DFT results

At the r2SCAN+D3(BJ) level, vanadium on the tungsten site (next to 6 S) in NbW3S6Se2 (space group Imm2) (site fraction 1/6) shows a DOS near E_F (about ±0.4 eV) of 0.330 states/eV per atom.
According to r2SCAN+D3(BJ)-ATM, boron on the tellurium site (12-fold site) in keithconnite (Pd20Te7) (site fraction 1/7) has a DOS near E_F (about ±0.4 eV) of 0.450 states/eV per atom.
At the HSE06 level, magnesium on the tungsten site in hexagonal tungsten monocarbide (with 4.17% magnesium) shows a DOS near E_F (about ±0.4 eV) of 0.167 states/eV per atom.
According to r2SCAN, MgY2Ga2 (space group P4/mbm) has a DOS near E_F (about ±0.4 eV) of 0.659 states/eV per atom.